Simulation summary

* 4H-SiC in P63mc, interstitial Zn, 4H polytype, neutral, averaged over directions: r²SCAN + T-matrix and Boltzmann transport (remark: this method missed its lab check) κL at 300 K with 1 × 10¹⁷ defects/cm³ 426 W/(m K), phononic thermal conductivity at 300 K with 1 × 10¹⁸ defects per cubic centimeter 408 W/(m K), lattice thermal conductivity (LTC) with 1 × 10^19 defects/cm^3 at T = 300 K 318 W/(m K), κph (T = 300 K, N_def = 1 × 10²⁰ cm⁻³) 154 W/(m K)
* β-Ga2O3 in C2/m, W dopant on a Ga site, octahedral Ga site, charge state +2, 1 unpaired electron, no free-carrier scattering, 1×10²⁰ cm⁻³, axes b < c < a: r²SCAN + T-matrix and Boltzmann transport (remark: this method missed its lab check on dopants that give free carriers; the defect's scattering is probably a little low; leaves out scattering by the defect's spin or reorientation) a-axis phonon thermal conductivity at 300 K 11.3 W/(m K), lattice thermal conductivity along the b axis at 300 K 17.5 W/(m K), κ_lat normal to the ab plane at 300 K 14.3 W/(m K)
* beta-Si3N4, Zn dopant on a Si site, neutral charge state, spin moment 2 μB, orientationally averaged: HSE06 (partly with r²SCAN force constants) + T-matrix and Boltzmann transport (remark: the same calculation in r2SCAN missed its lab check; leaves out scattering by the defect's spin or reorientation; may not be converged in the phonon mesh; this method makes the pure crystal's conductivity far too high; the force constants are rough) κL at 300 K with 1 × 10¹⁷ defects/cm³ 203 W/(m K), phononic thermal conductivity at 300 K with 1 × 10¹⁸ defects per cubic centimeter 194 W/(m K), lattice thermal conductivity (LTC) with 1 × 10^19 defects/cm^3 at T = 300 K 146 W/(m K), κph (T = 300 K, N_def = 1 × 10²⁰ cm⁻³) 66.3 W/(m K)
* Si, Ta at an interstitial site, charge state +2, 3 unpaired electrons, free-carrier scattering neglected: HSE06 (partly with r²SCAN force constants) + T-matrix and Boltzmann transport (remark: the same calculation in r2SCAN missed its lab check on dopants that give free carriers; leaves out scattering by the defect's spin or reorientation; rough, as it's largely extrapolated to long waves) κL at 300 K with 1 × 10²¹ defects/cm³ 14.6 W/(m K)
* wurtzite ZnO in P63mc, Pt on Zn's site, neutral, 2 unpaired electrons, Pt relaxed off the site, averaged over directions: r²SCAN + T-matrix and Boltzmann transport (remark: this method missed its lab check; leaves out scattering by the defect's spin or reorientation; rough, as an atom is too loosely held to be harmonic) κL at 300 K with 1 × 10¹⁷ defects/cm³ 48.0 W/(m K), phononic thermal conductivity at 300 K with 1 × 10¹⁸ defects per cubic centimeter 47.0 W/(m K), lattice thermal conductivity (LTC) with 1 × 10^19 defects/cm^3 at T = 300 K 41.0 W/(m K), κph (T = 300 K, N_def = 1 × 10²⁰ cm⁻³) 23.1 W/(m K), κL at 300 K with 1 × 10²¹ defects/cm³ 6.53 W/(m K)
* C in Fd-3m, interstitial F, charge -1, no free-carrier scattering: HSE06 (partly with r²SCAN force constants) + T-matrix and Boltzmann transport (remark: the same calculation in r2SCAN missed its lab check on dopants that give free carriers; may not be converged in the phonon mesh; from a small supercell, whose images affect the defect strongly; rough, as an atom is too loosely held to be harmonic) κL at 300 K with 1 × 10¹⁷ defects/cm³ 2610 W/(m K), phononic thermal conductivity at 300 K with 1 × 10¹⁸ defects per cubic centimeter 2520 W/(m K), lattice thermal conductivity (LTC) with 1 × 10^19 defects/cm^3 at T = 300 K 2040 W/(m K), κph (T = 300 K, N_def = 1 × 10²⁰ cm⁻³) 1010 W/(m K), κL at 300 K with 1 × 10²¹ defects/cm³ 301 W/(m K)